Computed values

formula & space group & case & theory & DOS within ~0.2 eV of E$_F$ [states/eV per atom] & avg. Fermi velocity v$_F$ [10⁵ m/s] \\
\hline
metallic rhodium (Rh) & Fm$\bar{3}$m, #225 & pressure: 12 GPa & GGA-PBE & 1.102 & 7.115 \\